Calculated properties

When neutral H at an interstitial site in rhombohedral Mg4Pd3 intermetallic [R-3, #148] (28-atom host supercell) is calculated with HSE, the N(E) within ~0.4 eV of EF is 0.304 states/eV per atom.
When a neutral missing In atom (site 1 of 3) in tetragonal Ca2RhIn8 intermetallic [P4/mmm, #123] (33-atom host supercell) is calculated with r²SCAN, the N(E) within ~0.4 eV of EF is 0.406 states/eV per atom.
When Y substituting for Ca (18-fold site) in Ca3Mg7In4 [P-1] (1 in 6) is calculated with HSE, the N(E) within ~0.4 eV of EF is 0.371 states/eV per atom.
We ran GGA-PBEsol on neutral interstitial O in tetragonal iridium gallium oxide IrGaO4 [I41md, #109] (24-atom host supercell) and found that its N(E) within ~0.4 eV of EF is 0.444 states/eV per atom.
When Ba2Zn3In4Ga [C222] is calculated with OFR2, the N(E) within ~0.4 eV of EF is 0.383 states/eV per atom.
We ran GGA-PBEsol on a neutral Sb-on-Co antisite in Co4SnSb12 [Im-3] (34-atom cell) and found that its N(E) within ~0.4 eV of EF is 0.445 states/eV per atom.
When Cd incorporated on the Ag sublattice (next to 6 Ag and 6 Cu) in rhombohedral NiAg2Cu5 intermetallic [R3m, #160] (dopant: Cd, 12.5%) is calculated with r²SCAN, the N(E) within ~0.4 eV of EF is 0.407 states/eV per atom.
When Lu incorporated on the Sc sublattice (site 2 of 2) in monoclinic Sc6GeSe2S3 [C2/m, #12] (1 out of 18) is calculated with r²SCAN, the N(E) within ~0.4 eV of EF is 0.443 states/eV per atom.
When Pt incorporated on the Al sublattice (next to 6 Al and 8 Ru) in tetragonal Ru2Al3 intermetallic [I4/mmm, #139] (dopant: Pt, 3.7%) is calculated with r²SCAN, the N(E) within ~0.4 eV of EF is 0.274 states/eV per atom.
We ran GGA-PBEsol on In incorporated on the Mo sublattice in trigonal MoTiSi3C5 [P3m1, #156] (1 out of 4) (remark: doubtful: the average over energy may be far from the value at the Fermi level itself, and can even change the other way) and found that its N(E) within ~0.4 eV of EF is 0.266 states/eV per atom.
When trigonal Pd3HfTe7Se [P3m1, #156] is calculated with GGA-PBEsol, the N(E) within ~0.4 eV of EF is 0.437 states/eV per atom.
When rhombohedral Sr3Au2 intermetallic [R-3, #148] is calculated with GGA-PBEsol, the N(E) within ~0.4 eV of EF is 0.678 states/eV per atom.
We ran vdW-DF-cx on Zn incorporated on the Si sublattice (next to 6 Ni and 2 Si) in monoclinic platinum nickel silicide PtNi3Si4 [P21/m, #11] (1 out of 16) and found that its N(E) within ~0.4 eV of EF is 0.271 states/eV per atom.
We ran r²SCAN on a neutral B interstitial in Ta2WSe4Te2 [P3m1] (36-atom cell) (remark: doubtful: the cells may differ in a second way, such as a distortion that only some of them made, so their differences needn't come from the stated change) and found that its N(E) within ~0.4 eV of EF is 0.436 states/eV per atom.
When tetragonal Mn7FeAl8 intermetallic [I4/mmm, #139] (near configuration) is calculated with SOGGA11, the N(E) within ~0.4 eV of EF is 0.932 states/eV per atom, the spin polarization near EF is -63.69 %, the net spin magnetic moment per cell is 26.29 μ_B and the largest on-site spin moment is 2.042 μ_B.
When trigonal magnesium copper zinc oxide MgCu2Zn3O6 [P31m, #157] is calculated with GGA-PBEsol, the N(E) within ~0.4 eV of EF is 0.532 states/eV per atom, the spin polarization near EF is -46.67 % and the largest on-site spin moment is 0.588 μ_B.
We ran WC on a neutral missing Ca atom in tetragonal CaLa2In intermetallic [P4/mmm, #123] (32-atom host supercell) and found that its N(E) within ~0.4 eV of EF is 1.190 states/eV per atom.
We ran HSEsol on a neutral missing Pd atom (9-fold site) in orthorhombic palladium lead telluride Pd3Pb2Te2 [Pmmn, #59] (28-atom host supercell) and found that its N(E) within ~0.4 eV of EF is 0.263 states/eV per atom.
When Pd incorporated on the Cu sublattice (next to 5 In and 9 Ni) in trigonal Ni5Cu3In4 intermetallic [P3m1, #156] (1 out of 9) is calculated with GAM, the N(E) within ~0.4 eV of EF is 0.575 states/eV per atom.
When a neutral Pt vacancy in TiMo5PtAl [Pmm2] (32-atom cell) is calculated with HSE (remark: doubtful: the average over energy may be far from the value at the Fermi level itself, and can even change the other way), the N(E) within ~0.4 eV of EF is 0.710 states/eV per atom.
We ran r²SCAN on Hf incorporated on the Ta sublattice in orthorhombic tantalum iridium silicide TaIrSi [Pnma, #62] (1 out of 8) and found that its N(E) within ~0.4 eV of EF is 0.313 states/eV per atom.
We ran vdW-DF-C09 on MgLaSn [Fmmm] and found that its N(E) within ~0.4 eV of EF is 0.527 states/eV per atom.
We ran r²SCAN on TaNbWCo9 [Amm2] and found that its N(E) within ~0.4 eV of EF is 0.768 states/eV per atom.
We ran BLYP on hexagonal Mg2Pd3Sn3 intermetallic [P63/mcm, #193] and found that its N(E) within ~0.4 eV of EF is 0.338 states/eV per atom.